DFT results

PbTaNbV2O11 in #160 / HSE (remark: doubtful: the cell and its end members may not have kept one structure) / energy relative to the composition-weighted average of PbTa2V2O11 and PbNb2V2O11 in their R-3m forms: -3.731 meV atom⁻¹